| formula | symmetry | system | functional | remark | result |
|---|---|---|---|---|---|
| SiO2 on (001)-oriented Si with 1.5% compressive biaxial strain applied | - | O atom (bonded to 2 Si at 1.62 to 1.64 Å with an angle of 131°; 2.5 Å from the defect's centre; 2.9 Å into the amorphous SiO2 from the interface) at an O vacancy (charge 0; 2.7 Å into the amorphous SiO2 from the interface) in a stack | PBEsol ΔSCF on HSE06 geometries | atoms' shifts narrowly missed their lab check; one small model of the interface | XPS binding-energy shift of O 1s from the same atom's defect-free value -0.30 eV; O 1s chemical shift due to initial-state effects, relative to the same atom in the defect-free system -0.05 eV; final-state contribution to the O 1s core-level shift relative to the same atom without the defect -0.25 eV |
| quartz (SiO2) | P3_221 | silicon-site magnesium adjacent to copper at an interstitial site, charge -1, atom: O with 1 Si at 1.58 Å, 1 Mg at 1.95 Å and 1 Cu at 1.98 Å, 2.0 Å from the defect | PBEsol ΔSCF on r2SCAN geometries | such values missed their lab check | EB(O 1s) − EB(O 1s, perfect crystal) -2.37 eV |
| amorphous Al2O3 with an amorphous ZrO2 overlayer | - | O atom (bonded to 3 Zr at 2.06 to 2.29 Å; 3.2 Å from the defect's centre; 5.8 Å into the amorphous ZrO2 from the other interface) at an O vacancy (charge +1; spin moment 1 μB; 5.7 Å into the amorphous ZrO2 from the interface) in a stack | PBEsol ΔSCF on HSE06 geometries | atoms' shifts narrowly missed their lab check; one small model of the interface; the mean of any spin-split line | ΔBE(O 1s) vs. the interior mean of defect-free amorphous ZrO2 -0.06 eV |
| 2H-MoS2 | - | sulfur-site oxygen adjacent to molybdenum-site titanium, 2H polytype, at the measured lattice, charge -2, atom: O with 1 Ti at 2.02 Å and 2 Mo at 2.06 Å, part of the defect | HSE06 ΔSCF on r2SCAN geometries | such values missed their lab check | O 1s core-level binding energy shift relative to substitutional O on the S site in charge state 0 -1.32 eV |
| amorphous In-Ga-Zn oxide (In:Ga:Zn = 2:3:1) | - | O atom (neighbours Ga at 1.87 Å (which has 4 O), Ga at 1.87 Å (4 O), Ga at 1.92 Å (4 O)), defect-free, quenched sample 8 | r2SCAN ΔSCF | not checked against measurements; a learned potential made the glass | core-electron binding energy shift ΔCEBE of O 1s from the O mean in the defect-free film 0.67 eV |
| monoclinic HfO2(001) on amorphous SiO2 | - | O atom (bonded to 4 Hf at 2.12 to 2.31 Å; 2.5 Å from the defect's centre; 5.2 Å into the monoclinic HfO2 from the interface) at an O vacancy (charge 0; 5.9 Å into the monoclinic HfO2 from the interface) in a stack | r2SCAN ΔSCF on HSE06 geometries | atoms' shifts narrowly missed their lab check; one small model of the interface | XPS binding-energy shift of O 1s from the same atom's defect-free value 0.08 eV |
| HfO2/SiO2 on Si0.75Ge0.25(001) strained to Si | - | O atom (bonded to 1 Si at 1.62 Å and 1 Al at 1.69 Å with an angle of 133°; bonded to the added Al; 0.1 Å into the amorphous SiO2 from the Si0.75Ge0.25/SiO2 interface at the channel's lower face) at a Si dangling bond (backed by two Ge and one O) with Al in place of the Si (charge 0; 0.7 Å into the Si0.75Ge0.25 from the Si0.75Ge0.25/SiO2 interface at the channel's lower face) in a stack | r2SCAN ΔSCF on HSE06 geometries | atoms' shifts narrowly missed their lab check; one small model of the interface; the alloy is an ordered stand-in | XPS binding-energy shift of O 1s from the same atom's defect-free value -0.61 eV |
| amorphous In-Ga-Zn oxide (In:Ga:Zn = 1:2:1) | - | hydroxyl's O at interstitial H (charge -1; with two electrons trapped on metals) | LAK ΔSCF on r2SCAN geometries | a learned potential made the glass; without the cell's charged background, about 0.2 eV higher per unit of positive charge; some sites may ionize in a larger cell; most sites include a lasting rearrangement of the glass; most sites are probably less stable than at charge +1 | O 1s BE shift vs. the defect-free film's O mean (average of 33 sites) 1.14 eV; O 1s chemical shift with respect to the average O 1s binding energy in the defect-free film, lowest of 33 sites 0.05 eV; maximum ΔEB(O 1s) over 33 sites, referenced to the mean for O in the defect-free film 2.26 eV; average O 1s chemical shift for oxygen bonded to 2 Ga (4 sites, relative to the mean oxygen binding energy in the defect-free film) 1.73 eV; O 1s XPS binding energy shift from the oxygen average of the defect-free film, mean of the 5 sites coordinated to 1 Ga and 1 Zn 1.08 eV; O 1s XPS binding energy shift from the oxygen average of the defect-free film, mean of the 5 sites coordinated to 2 In and 1 Ga 1.31 eV |
| amorphous InGaZnO4 with an amorphous SiO2 overlayer | - | O atom (bonded to 1 H at 0.99 Å, 1 Si at 1.69 Å and 1 Zn at 2.05 Å; bonded to the added H; 0.2 Å into the amorphous InGaZnO4 from the interface) at an O vacancy with added H and F (charge +2; 0.3 Å into the amorphous InGaZnO4 from the interface) in a stack | r2SCAN ΔSCF on HSE06 geometries | atoms' shifts narrowly missed their lab check; one small model of the interface; includes a wider rearrangement of the stack | ΔBE(O 1s) vs. the interior mean of defect-free amorphous InGaZnO4 3.55 eV |
| nitrided SiO2 on the 4H-SiC{0001} faces | - | O atom (bonded to 3 Si at 1.72 to 1.83 Å; 4.4 Å from the defect's centre; 3.5 Å into the amorphous SiO2 from the interface at the C face (000-1) of 4H-SiC) at an O vacancy (charge +2; 4.3 Å into the amorphous SiO2 from the interface at the C face (000-1) of 4H-SiC) in a stack | HSE06 ΔSCF | atoms' shifts narrowly missed their lab check; one small model of the interface; atoms move off their sites | ΔBE(O 1s) vs. the interior mean of defect-free amorphous SiO2 3.29 eV |
| amorphous Ga-Zn mixed oxide with a molar Ga-to-Zn ratio of 1:5 | - | O atom (neighbours Ga at 1.84 Å (which has 4 O), Zn at 1.90 Å (3 O), Zn at 1.95 Å (4 O); 2.86 Å from the defect) at an O vacancy (charge 0; the missing O was bonded to 4 Zn; nearest metals Zn at 1.6 Å, Zn at 1.7 Å, Zn at 1.7 Å, Zn at 2.0 Å and Zn at 3.1 Å) | HSE06 ΔSCF on r2SCAN geometries | not checked against measurements; a learned potential made the glass | core-electron binding energy shift ΔCEBE of O 1s from the O mean in the defect-free film -0.13 eV |
| Ru(0001) surface with a 1/4 ML p(2×2) oxygen adlayer in hcp hollow sites | - | O atom (bonded to C and Hf; one of 2 alike) of intact adsorbed Hf(OtBu)4, coverage 0.57 × 10¹⁴ cm⁻² | RPBE ΔSCF on r2SCAN+rVV10 geometries | not checked against measurements; a bond of the surface opens | core-level O 1s binding-energy shift (relative to O bonded to C and Hf in gaseous Hf(OtBu)4, after adding the adsorbate-free surface's work function) -0.59 eV |
| bare Al(111) | - | O atom (bonded to N, and to Al of the surface) of intact adsorbed NO, coverage 0.91 per nm² | r2SCAN ΔSCF on r2SCAN+rVV10 geometries | not checked against measurements; at best metastable, as a reacted form is lower | shift in O 1s core ionisation energy (binding energy plus adsorbate-free surface work function) relative to oxygen attached to 2 H in H2O gas -5.50 eV; oxygen 1s chemical shift (initial-state part, relative to oxygen bonded to 2 H in H2O vapour, after adding the work function of the surface without adsorbates) -0.05 eV; final-state (FS) term of the O 1s CLS (ref. O bound to 2 H in H2O gas, adsorbate-free surface WF added) -5.45 eV |
| non-crystalline In–Ga–Zn oxide with [In]:[Ga]:[Zn] = 3:2:1 | - | O atom (neighbours Ga at 1.93 Å (which has 4 O), In at 2.04 Å (4 O), In at 2.22 Å (5 O), Zn at 2.23 Å (5 O); 2.28 Å from the defect) at an O vacancy holding one H (charge -1; as H on metal; the missing O was bonded to 1 In, 2 Ga and 1 Zn; nearest metals Ga at 1.8 Å, Ga at 2.2 Å, In at 2.5 Å, Ga at 3.0 Å and Zn at 3.2 Å) | r2SCAN ΔSCF | not checked against measurements; a learned potential made the glass; it may ionize in a larger cell; metals trap two of the electrons, and in HSE06 such forms are almost never as stable as charge +1; includes a lasting rearrangement of the glass; without the cell's charged background, about 0.2 eV higher per unit of positive charge | core-electron binding energy shift ΔCEBE of O 1s from the O mean in the defect-free film -0.47 eV |
| non-crystalline In–Ga–Zn oxide with [In]:[Ga]:[Zn] = 5:1:3 | - | O atom (of those within 4 Å) whose 1s level changes most at an O vacancy (charge 0) | HSE06 ΔSCF on r2SCAN geometries | not checked against measurements; a learned potential made the glass; some sites may ionize in a larger cell; some sites aren't minima in HSE06 | O 1s BE shift vs. the defect-free film's O mean (average of 21 sites) -0.17 eV; O 1s chemical shift with respect to the average O 1s binding energy in the defect-free film, lowest of 21 sites -1.10 eV; maximum ΔEB(O 1s) over 21 sites, referenced to the mean for O in the defect-free film 0.59 eV; 1-standard-deviation spread of the O 1s XPS chemical shift over 21 sites 0.38 eV; O 1s XPS binding energy shift from the oxygen average of the defect-free film, mean of the 6 sites coordinated to 2 In and 1 Ga -0.13 eV; O 1s XPS binding energy shift from the oxygen average of the defect-free film, mean of the 5 sites coordinated to 3 In and 1 Zn -0.35 eV |
| amorphous In-Ga mixed oxide with a molar In-to-Ga ratio of 1:2 | - | O atom (of a hydroxyl; neighbours Ga at 1.91 Å (which has 4 O), Ga at 2.27 Å (6 O), In at 2.59 Å (6 O); H at 0.994 Å; 0.99 Å from the defect) at an O vacancy holding two H (charge +2; as one H on metal and a hydroxyl; the missing O was bonded to 2 In and 1 Ga; nearest metals Ga at 1.9 Å, In at 2.3 Å, In at 2.4 Å, In at 3.4 Å and Ga at 3.5 Å) | r2SCAN ΔSCF | a learned potential made the glass; includes a lasting rearrangement of the glass; without the cell's charged background, about 0.2 eV higher per unit of positive charge | core-electron binding energy shift ΔCEBE of O 1s from the O mean in the defect-free film 1.10 eV |
| TiN(001)–amorphous ZrO2–TiN(001) junction with O added at an areal density of 5.2 nm⁻² | - | added O atom (bonded to 5 Ti at 2.10 to 2.22 Å; 2.3 Å into the electrode from the electrode's outer plane) at interstitial O (2.3 Å into the electrode from the electrode's outer plane) in a stack | LAK ΔSCF on r2SCAN geometries | atoms' shifts narrowly missed their lab check; one small model of the interface; includes a wider rearrangement of the stack; atoms move off their sites; the shift's zero is unsure by a few tenths of an eV; includes this model's interface dipole | O 1s core-level shift relative to the mean binding energy 3 to 5.5 Å from the metal in defect-free amorphous ZrO2 0.99 eV |
| amorphous Ga-Zn mixed oxide with a molar Ga-to-Zn ratio of 1:2 | - | O atom (of a hydroxyl; neighbours Ga at 1.85 Å (which has 4 O), Zn at 2.00 Å (4 O), Zn at 2.32 Å (5 O); H at 1.002 Å; 1.0 Å from the defect) at interstitial H (charge +1; as a hydroxyl; nearest metals Zn at 2.2 Å, Ga at 2.5 Å, Zn at 2.5 Å, Zn at 2.9 Å and Ga at 3.0 Å) | LAK ΔSCF on r2SCAN geometries | a learned potential made the glass; without the cell's charged background, about 0.2 eV higher per unit of positive charge | core-electron binding energy shift ΔCEBE of O 1s from the O mean in the defect-free film 1.21 eV |
| amorphous In-Zn oxide (In:Zn = 1:2) | - | O atom (neighbours Zn at 1.92 Å (which has 4 O), Zn at 2.13 Å (5 O), In at 2.19 Å (6 O), In at 2.24 Å (5 O)), defect-free, quenched sample 4 | r2SCAN ΔSCF | not checked against measurements; a learned potential made the glass | core-electron binding energy shift ΔCEBE of O 1s from the O mean in the defect-free film 0.05 eV |
| W(110), with half a layer of O in threefold hollows (2×1) | - | O atom (in OH; bonded to H, and to 3 W of the surface) of the adsorbed product of the step H2O → OH* + H* (H2O dissociates at a bond to H), coverage 0.88 per nm² | RPBE ΔSCF on r2SCAN+rVV10 geometries | not checked against measurements; the product may have lower forms | shift in O 1s core ionisation energy (binding energy plus adsorbate-free surface work function) relative to oxygen attached to 2 H in H2O gas -2.60 eV |
| orthorhombic-phase Hf0.5Zr0.5O2 with TiN(111) top and bottom electrodes and 5.6 O atoms added per nm² | - | O atom (bonded to 2 Hf at 1.99 to 2.11 Å and 2 Zr at 2.14 to 2.82 Å; 3.3 Å from the defect's centre; 3.9 Å into the orthorhombic Hf0.5Zr0.5O2 from the electrode's outer plane that the polarization points towards) at N on O's site (1.5 Å outside the electrode's outer plane that the polarization points towards) in a stack | LAK ΔSCF on r2SCAN geometries | atoms' shifts narrowly missed their lab check; one small model of the interface; the oxide has a head-to-head domain wall; the shift's zero is unsure by a few tenths of an eV | O 1s core-level binding-energy shift relative to the mean line 3 to 5.5 Å from the metal in the defect-free orthorhombic Hf0.5Zr0.5O2 -0.30 eV |
| non-crystalline In–Ga–Zn oxide with [In]:[Ga]:[Zn] = 1:1:2 | - | O atom (of a hydroxyl; neighbours In at 2.18 Å (which has 6 O), In at 2.19 Å (6 O); H at 0.967 Å; 0.97 Å from the defect) at an O vacancy holding two H (charge +2; as one H on metal and a hydroxyl; the missing O was bonded to 1 Ga and 2 Zn; nearest metals Ga at 1.9 Å, Zn at 2.0 Å, Zn at 2.5 Å, Ga at 3.3 Å and Zn at 3.4 Å) | HSE06 ΔSCF on r2SCAN geometries | a learned potential made the glass; without the cell's charged background, about 0.2 eV higher per unit of positive charge | core-electron binding energy shift ΔCEBE of O 1s from the O mean in the defect-free film 1.16 eV |
| clean β-Ga2O3(010) slab | - | O atom (bonded to H and C, and to Ga of the surface; donating an H bond to O) of intact adsorbed EtOH, coverage 0.73 × 10¹⁴ cm⁻² | r2SCAN ΔSCF on r2SCAN+rVV10 geometries | not checked against measurements; the surface is metastable, as it has a lower form | O 1s binding energy shift referenced to O bonded to H and C in gaseous ethanol -0.01 eV; initial-state part of the O 1s shift (relative to O bonded to H and C in gaseous EtOH) 2.14 eV; final-state (screening) part of the O 1s shift (relative to O bonded to H and C in gaseous EtOH) -2.15 eV |
| bare α-Al2O3(0001) | - | O atom (bonded to C, and to Al of the surface; O-C 1.24 Å, O-surface Al 1.95 Å) of intact adsorbed dicobalt hexacarbonyl tert-butylacetylene, coverage 0.73 per nm² | HSE06 ΔSCF on r2SCAN+rVV10 geometries | not checked against measurements; a bond of the surface opens; less sure, as electrons probably drifted into a level that the hole pulls down | core-level O 1s binding-energy shift (relative to O bonded to C in gaseous CCTBA) -1.78 eV |